Computed values

Nb₃Co₂Cu₂ intermetallic [No. 139], external pressure of 3 GPa | SevenNet-l3i5 (machine-learned potential) | cell volume per atom 14.2 Å^3/atom
manganese nickel tungsten oxide (Mn₂NiWO₆) [No. 146] | PBE+U | cell volume per atom 11.5 Å^3/atom